[MACE-MPA-0 (machine-learned potential)] YFeIn (C2/m, #12), pressure: 6 GPa: cell volume per atom = 20.1 Å3/atom